{"compound": "WV₂O₈", "space_group": "Cmm2", "system": "under biaxial strain of -1% in the (001) plane", "method": "DFT-r2SCAN", "effective mass of electrons [m_0]": 0.83}